DFT results

Si0.5Ge0.5(100) 2×1 with a single F bonded to each dimer atom, etch step (*Si)2(*SiF)GeF + HF(g) → (*Si)(*SiF)GeF2 + *SiH (HF breaking the Ge-Si back bond), site with one Ge atom initially bonded to one F (1.74 Å) and three Si (2.40, 2.41, 2.46 Å), 1.22 nm² surface cell | transition-state theory on rev-vdW-DF2//r2SCAN+rVV10 (remark: r2SCAN+rVV10 missed its lab check on barriers; one random arrangement of the alloy) | log10 of the reaction rate per free site (s⁻¹) from the gas at 1 Torr and 25 °C -16.9 | log10 of the reaction rate per free site (s⁻¹) from the gas at 1 Torr and 250 °C -8.4 | log10 of the reaction rate per free site (s⁻¹) from the gas at 1 Torr and 600 °C -3.8 | log10 of the kinetic constant in s⁻¹ for the adsorbed molecule passing over the barrier at 25 °C -14.6 | log10 of the kinetic constant in s⁻¹ for the adsorbed molecule passing over the barrier at 250 °C -2.9 | log10 of the kinetic constant in s⁻¹ for the adsorbed molecule passing over the barrier at 600 °C 3.3